First-principles data

[r2SCAN+rVV10] orthorhombic CaTi2O4 (001)/rhombohedral HgIn (01-12) interface: ideal work of separation = 1.41 J/m², shortest interfacial contact distance = 3.15 Å, contact potential difference V_CPD = -0.958 eV
[r2SCAN+rVV10] tetragonal indium (101)/orthorhombic V6Si5 (010) interface: ideal work of separation = 2.07 J/m², shortest interfacial contact distance = 2.70 Å, contact potential difference V_CPD = -0.225 eV
[r2SCAN+rVV10] V(110) on S-ended Ti2SC(0001) (211 MAX structure): ideal work of separation = 3.77 J/m², interfacial work of adhesion (bounded above by 2γ of the metal) = 3.77 J/m², Young contact angle θ_Y = 73.1 degrees, metal–substrate distance = 1.75 Å
[r2SCAN+rVV10] cubic niobium nitride (100)/titanium disilicide (010) (Cmcm) interface: ideal work of separation = 2.83 J/m², shortest interfacial contact distance = 1.84 Å, contact potential difference V_CPD = -0.948 eV
[r2SCAN+rVV10] cubic potassium zinc fluoride (110)/cubic gallium arsenide (110) interface: ideal work of separation = 0.778 J/m², shortest interfacial contact distance = 2.05 Å, interface dipole Δ = -0.988 eV
[r2SCAN+rVV10] rhombohedral RbLaS2 (0001)/trigonal magnesium chloride (0001) interface: ideal work of separation = 0.116 J/m², shortest interfacial contact distance = 3.34 Å, interface dipole Δ = -0.125 eV
[r2SCAN+rVV10] orthorhombic Zr2Se (100)/cubic YNi2 (110) interface: ideal work of separation = 2.51 J/m², shortest interfacial contact distance = 2.18 Å, contact potential difference V_CPD = -0.0323 eV
[r2SCAN+rVV10] I4/mmm In(101) on Fd-3m PrPt2(111): ideal work of separation = 2.26 J/m², shortest interfacial contact distance = 2.78 Å, contact potential difference V_CPD = -0.0640 eV
[r2SCAN+rVV10] hexagonal zirconium diboride (11-20)/cubic Nb3Pt (100) interface: ideal work of separation = 4.37 J/m², shortest interfacial contact distance = 2.21 Å, contact potential difference V_CPD = -0.364 eV
[r2SCAN+rVV10] cubic zirconium nitride (100)/tungsten (110) (Im-3m) interface, fit 2: ideal work of separation = 3.24 J/m², shortest interfacial contact distance = 2.30 Å, contact potential difference V_CPD = -2.83 eV
[r2SCAN+rVV10] tetragonal Sr2ZnN2 (001)/orthorhombic magnesium dititanate (001) interface: ideal work of separation = 1.38 J/m², shortest interfacial contact distance = 1.86 Å, interface dipole Δ = -2.73 eV
[r2SCAN+rVV10] tetragonal Gd2BiO2 (001)/cubic YIr2 (100) interface: ideal work of separation = 3.08 J/m², shortest interfacial contact distance = 3.00 Å, contact potential difference V_CPD = -0.573 eV
[r2SCAN+rVV10] F-43m SiGe(110) on Pnma SnS(100): ideal work of separation = 0.799 J/m², shortest interfacial contact distance = 2.15 Å, interface dipole Δ = 0.589 eV
[r2SCAN+rVV10] trigonal tellurium (10-10)/monoclinic indium tantalate (110) interface: ideal work of separation = 0.388 J/m², shortest interfacial contact distance = 2.73 Å, interface dipole Δ = -0.615 eV
[r2SCAN+rVV10] Fm-3m MgS(100) on Pm-3m CsHgF3(100): ideal work of separation = 1.44 J/m², shortest interfacial contact distance = 1.89 Å, interface dipole Δ = 0.410 eV
[r2SCAN+rVV10] hexagonal copper scandium oxide (11-20)/cubic strontium titanate (100) interface: ideal work of separation = 1.59 J/m², shortest interfacial contact distance = 2.06 Å, interface dipole Δ = 1.45 eV